DFT results

Task: estimate the r2SCAN+rVV10 result for a Pca2_1 Hf<sub>0.5</sub>Zr<sub>0.5</sub>O<sub>2</sub> (011) slab in vacuum (12 cation layers) (adsorbed OH⁻/H⁺ pairs at 1 per 37 Å² (anion on the positive face, cation on the negative), alternately stacked Hf and Zr planes, polar direction parallel to c) (remark: not checked against measurements; sensitive to the arrangement of H; the k-mesh can miss a band edge).
Answer: ionisation energy of the positively polarised face 7.04 eV, ionisation energy at the polarisation's negative face 5.64 eV, electron affinity of the positive polar surface 3.20 eV, electron affinity of the negative polar surface 1.81 eV and computed electronic band gap (counting any surface states) 3.83 eV